formula & space group & case & functional & result \\
\hline
Sr2Ca2AsBiO & I4mm & +1.5% biaxial strain in the (110) plane & PBEsol & median ħω of optical transitions 3.369 eV; elastic strain energy 3.750 meV atom⁻¹; average in-plane stress (tensile positive) 1.573 GPa \\
ordered CsAl$_{0.5}$Ga$_{0.5}$C$_2$O$_6$ & P$\bar{1}$, No. 2 & +2% uniaxial strain along [100] & PBEsol & median ħω of optical transitions 11.96 eV; elastic strain energy 1.836 meV atom⁻¹; uniaxial normal stress (compression negative) 2.380 GPa \\